Benchmark for Na3CrCl6 (P-31c)

Formation energy. Experiment gives -415.7 kcal/mol, or -1.803 eV/atom (formation enthalpy). Calculations give -1.818 eV/atom with r2SCAN+U, -1.868 eV/atom with r2SCAN, -1.717 eV/atom with PET-OMat-S (machine-learned potential) and -1.58 eV/atom with PBEsol.